Calculated properties

Compound, Space group, Case, Theory, Remark, Result
YSeS, P1, -, M06-SX, -, energy of mixing from YS2 and YSe2 in the C2/m structure 22.80 meV/atom
Sb4SSeTe4, Cm, "2D form, 2 monolayers", rev-vdW-DF2, doubtful, ionization potential 4.64 eV
MnFe5Ni6 (100), C2/m, slab thickness = 6.1 Å, PBEsol, -, magnetic moment 1.67 μB/atom
V2Pd, P4/nmm, -, PBEsol, -, formation energy -0.19 eV/atom
CaAg2In, Fm-3m, -, PBEsol, -, density of states within about 0.2 eV of the Fermi level 0.432 states/eV per atom; mean Fermi velocity 8.137 10⁵ m/s
VCoAs, -, "film with its surfaces parallel to the (110) planes, about 8 Å thick, orientation given in the ordered crystal's axes, with iridium in place of the outermost cobalt", r2SCAN, -, theoretical band gap 0.20 eV
Sr2Pd3CuZn4, P-4m2, "Au substituting for Zn (AuZn) (site 3 of 3), with 25% gold", LDA (VWN), -, density of states within about 0.4 eV of the Fermi level 0.349 states/eV per atom
Mg3Cu8In, Cm, "neutral Cu vacancy (VCu) (site 6 of 6), 36 atoms per supercell, pure elements as reference", SevenNet-0 (machine-learned potential), -, formation energy 0.82 eV
CsScMnBr6 (11-20), P312, slab thickness = 13.6 Å, PBEsol, -, ionization potential 5.83 eV
PdNi5Se8, I-4m2, "neutral Se on the Ni site (SeNi) (6-fold site), 28 atoms per supercell, pure elements as reference", SevenNet-0 (machine-learned potential), -, formation energy 1.98 eV
Ta2W3S8Se2, P1, -, HSE06+D3(BJ), "doubtful: the average over energy may be far from the value at the Fermi level itself, and can even change the other way", density of states within about 0.4 eV of the Fermi level 0.150 states/eV per atom
Sc2Fe3Ir, R-3m, "neutral Ir on the Fe site (IrFe), supercell size: 24 atoms", PBEsol+DMFT, -, largest lasting moment of a d shell in the paramagnet 1.547 μB; largest instantaneous moment of a d shell 2.249 μB
ScZrZn3, Cmcm, -, HSE06, -, density of states within about 0.2 eV of the Fermi level 0.569 states/eV per atom
Ti3C2Si MAX phase, -, -, r²SCAN-L, -, density of states within about 0.4 eV of the Fermi level 0.317 states/eV per atom
Hf5BN4, I4/m, "Se substituting for N (SeN), sublattice concentration 1/12", BLYP, -, density of states within about 0.4 eV of the Fermi level 0.271 states/eV per atom
GaAl3As4, I-42m, "Sn substituting for Al (SnAl) (site 1 of 2), sublattice concentration 1/15", WC, doubtful: it includes the strain energy of another functional's geometry, substitution energy 1.58 eV